Computed values

Compound  Symmetry  Case  Theory  Remark  Result
hexagonal LiRh  P-6m2  at the lattice parameters of LiPt  GGA-PBE  doubtful  Fermi velocity averaged over the Fermi surface 3.108 10⁵ m/s; Drude plasma energy ħω_p along the c axis 0.853 eV; ρ_0λ along c 299.1 10⁻¹⁶ Ω m²
hexagonal WBiI  P-6m2  -  LDA  -  calculated VBM–CBM gap 0.00 eV
tetragonal CsRb3Cl2Br2  I4/mmm  -  rSCAN  doubtful: it includes the strain energy of another functional's geometry  formation enthalpy -2.11 eV/atom
trigonal NbSi3C4  P3m1  -  PW91  -  DOS within ~0.4 eV of E_F 0.174 states/eV per atom